## rhombohedral trinickel carbide, -1% isotropic strain within the (10-10) plane
PET-OMAD-S (machine-learned potential) results
energy relative to the unstrained cell: 1.579 meV/atom
mean in-plane stress, positive in tension: -2.653 GPa